Simulation summary

Task: estimate the r2SCAN+rVV10 result for Cu10Ag12Li12Se3I32 (P2) (remark: the magnetic order is undecided).
Answer: magnetic moment 0.02 μB per atom

Q: What does r2SCAN+rVV10 give for VCsN2 (Fd-3m)?
A: The magnetic moment is 0.00 μB per atom.

Q: What does r2SCAN meta-GGA give for AuCu5CsP2 (P4/mmm)?
A: The magnetic moment is 0.00 μB per atom.

Q: What does r2SCAN meta-GGA give for Ga3Cu12Ni (P4/mmm)?
A: The magnetic moment is 0.00 μB per atom.

Q: What does r2SCAN meta-GGA give for GaPtMo4N2 (P2/m)?
A: The magnetic moment is 0.00 μB per atom.

Q: What does r2SCAN meta-GGA give for Zn8Au24Th4Ba11Cs (P6/mmm)?
A: The magnetic moment is 0.00 μB per atom.

Task: estimate the r2SCAN meta-GGA result for HfZnN2 (P63mc).
Answer: magnetic moment 0.00 μB per atom

Task: estimate the HSE06 hybrid DFT result for Ca2LaTaO6 (Pc).
Answer: magnetic moment 0.00 μB per atom

Task: estimate the DFT (PBEsol) result for YLaGe2 (Pmn21).
Answer: magnetic moment 0.00 μB per atom

Task: estimate the r2SCAN meta-GGA result for RbSc2OTe2 (P4/mmm).
Answer: magnetic moment 0.00 μB per atom

Task: estimate the HSEsol result for SiS2O8 (Pnnm).
Answer: magnetic moment 0.00 μB per atom

Task: estimate the r2SCAN meta-GGA result for VCo2B4 (Immm).
Answer: magnetic moment 0.00 μB per atom

Task: estimate the r2SCAN+rVV10 result for Sr2SF2 (P-3m1).
Answer: magnetic moment 0.00 μB per atom

Task: estimate the PBE0 result for Ba3Na5RbO6 (P21/m).
Answer: magnetic moment 0.00 μB per atom

Q: What does PBE0 give for AlVP4O14 (P21)?
A: The magnetic moment is 0.00 μB per atom.

Q: What does r2SCAN+rVV10 give for Sr3Nd8Ni8Sb8Te3 (Imm2) (remark: 4f moments left out)?
A: The magnetic moment is 0.00 μB per atom.